We ran OFR2 on orthorhombic Hf₂ZrCo (Cmc2₁) (remark: doubtful: it includes the strain energy of another functional's geometry) and found that its formation energy is -0.21 eV per atom.